When Ba2SnO2Te2 (P21/m, #11) is calculated with r²SCAN, the calculated Eg (direct) is 1.617 eV.
When Ga2Al2PAs3 (P3m1, #156) (uniaxial [0001] strain of +1%) is calculated with LC-ωPBE, the calculated Eg (direct) is 6.703 eV, the energy relative to the unstrained structure is 1.073 meV per atom and the σ_uniaxial (tensile > 0) is 1.807 GPa.
We ran r²SCAN on Mg2AlSbN4 (Pmn21, #31) (uniaxial [001] strain of -1.5%) and found that its calculated Eg (direct) is 2.297 eV.
When MgCdGe (F-43m, #216) (uniaxial ε_[111] = +2.25%, ε⊥ = 0) is calculated with HISS (remark: doubtful: the gap is so narrow that the bands may be crossed or inverted), the calculated Eg (direct) is 0.605 eV.
When C12H9NOS2 (P21/c, #14) (2 GPa) is calculated with r²SCAN, the calculated Eg (direct) is 2.603 eV.
When Sr2TaNO3 (Immm) is calculated with HSE, the calculated Eg (direct) is 1.791 eV.
When Zr2N2Te (Immm) is calculated with mBJ, the calculated Eg (direct) is 0.891 eV.
We ran r²SCAN on Cs2PdHgBr6 (I4/mmm) (-3% uniaxial strain along [100]) and found that its calculated Eg (direct) is 1.177 eV.
When As4Se2S3 (C2/c, #15) (uniaxial [100] strain of -2.4%) is calculated with HSE06+D3(BJ), the calculated Eg (direct) is 1.474 eV and the median ħω of optical transitions is 4.628 eV.
We ran HSE on Ca6HfS8 (Fm-3m, #225) (uniaxial [111] strain of +3%) and found that its calculated Eg (direct) is 3.250 eV, its directionally averaged hole effective mass (harmonic mean) is 0.660 m₀, its energy relative to the unstrained structure is 5.105 meV per atom and its σ_uniaxial (tensile > 0) is 2.388 GPa.
We ran HSE on InGa5Al2As8 (C2, #5) (3 GPa) and found that its calculated Eg (direct) is 1.659 eV and its directionally averaged hole effective mass (harmonic mean) is 0.180 m₀.
We ran HSE on Cs2CaSnO4 (P2/m) and found that its calculated Eg (direct) is 3.589 eV.
When PbHfS3 (R3c, #161) (-0.8% equibiaxial strain in (0001)) is calculated with HSE, the calculated Eg (direct) is 2.044 eV, the directionally averaged hole effective mass (harmonic mean) is 0.632 m₀, the energy relative to the unstrained structure is 1.451 meV per atom and the mean in-plane stress σ∥ (positive = tensile) is -1.165 GPa.
We ran HSE06+D3 on C38H52N2Se2 (P-1, #2) and found that its calculated Eg (direct) is 2.372 eV.
We ran GGA-PBEsol on BaYLiS3 (P21/m, #11) and found that its calculated Eg (direct) is 1.625 eV.
We ran LDA on CaSnCl6 (R-3, #148) (keeping the CaTiCl6 lattice) and found that its calculated Eg (direct) is 2.432 eV.
We ran HSEsol on CdZnS2 (Amm2, #38) and found that its calculated Eg (direct) is 1.605 eV and its median ħω of optical transitions is 6.008 eV.
We ran DD-r2SCANH on Na2TlNbO4 (I-42m) and found that its calculated Eg (direct) is 5.772 eV.
We ran HSE06+D3 on AlGaS2Se (Cmc21) (+0.8% biaxial strain in the (010) plane) and found that its calculated Eg (direct) is 3.377 eV, its directionally averaged hole effective mass (harmonic mean) is 0.879 m₀, its energy relative to the unstrained structure is 1.231 meV per atom and its mean in-plane stress σ∥ (positive = tensile) is 1.351 GPa.
When La3LuSc2O9 (P3m1, #156) (-1% equibiaxial strain in (0001)) is calculated with HSE, the calculated Eg (direct) is 4.501 eV, the energy relative to the unstrained structure is 2.420 meV per atom and the mean in-plane stress σ∥ (positive = tensile) is -2.678 GPa.
We ran HSE06+D3 on C26H16O2 (P21/c) (at 1.5 GPa) and found that its calculated Eg (direct) is 2.482 eV.
We ran r²SCAN on Sr2BiSbO4BrCl (Pm, #6) (4 GPa) and found that its calculated Eg (direct) is 4.165 eV.
When InCuSnS3 (Ama2) is calculated with HSE, the calculated Eg (direct) is 1.598 eV.
We ran r2SCAN0 on Ga4AlB3N8 (Pmm2) and found that its calculated Eg (direct) is 5.219 eV.
We ran HSEsol on InB3N2P2 (Pmm2, #25) (+3% equibiaxial strain in (010)) and found that its calculated Eg (direct) is 0.783 eV and its median ħω of optical transitions is 2.685 eV.
When B2S2O9 (C2, #5) (+1.5% biaxial strain in (001), no Poisson relaxation) is calculated with r2SCAN+D3(BJ), the calculated Eg (direct) is 7.874 eV.
When YLuO3 (Pnma, #62) (+3% equibiaxial strain in (100)) is calculated with PBE0, the calculated Eg (direct) is 6.360 eV.
We ran r²SCAN on tetragonal TlInTe2 (-3% biaxial strain in (100), no Poisson relaxation) and found that its calculated Eg (direct) is 0.861 eV.
We ran r²SCAN on Sr4Zr3O10 (I4/mmm, #139) (uniaxial [110] strain of -1%) and found that its calculated Eg (direct) is 4.045 eV.
When Mg14Si5O24 (Pbam) (+2% biaxial strain in the (001) plane) is calculated with mBJ, the calculated Eg (direct) is 6.793 eV.
When Sn2ZnCdTe4 (P3m1) is calculated with mBEEF, the calculated Eg (direct) is 0.352 eV.
We ran vdW-DF-cx on PSF3 (Pmn21) (at 4 GPa) and found that its calculated Eg (direct) is 4.999 eV.